Calculations on a 2D sheet of As2Se3 (+1.2% in-plane biaxial strain) with MACE-MPA-0 (machine-learned potential) (remark: without LO-TO splitting) yield a top zone-centre optical mode of 254 cm⁻¹.
Calculations on NbMnGaC [P-6m2] with PET-OMat-S (machine-learned potential) (remark: without LO-TO splitting) yield a top zone-centre optical mode of 617 cm⁻¹.
With DFT (PBEsol), we obtain for Sr2SiO4 [I4/mmm, no. 139] (remark: without LO-TO splitting) a top zone-centre optical mode of 611 cm⁻¹.
With MACE-MPA-0 (machine-learned potential), we obtain for Al2Mn6O [P-3m1, no. 164] (remark: without LO-TO splitting) a top zone-centre optical mode of 395 cm⁻¹.
Calculations on SF6 [Im-3m, no. 229] (under 6 GPa) with rev-vdW-DF2 (remark: without LO-TO splitting) yield a top zone-centre optical mode of 847 cm⁻¹.
With PET-MAD-S 1.6 (machine-learned potential), we obtain for AuNaSe [Cmcm, no. 63] (remark: without LO-TO splitting) a top zone-centre optical mode of 228 cm⁻¹.
With MACE-MPA-0 (machine-learned potential), we obtain for Mg2PdFeN [P4/mmm, no. 123] (remark: without LO-TO splitting) a top zone-centre optical mode of 632 cm⁻¹.
Calculations on In2Fe3B2 [Cmmm, no. 65] with MACE-MPA-0 (machine-learned potential) (remark: without LO-TO splitting) yield a top zone-centre optical mode of 876 cm⁻¹.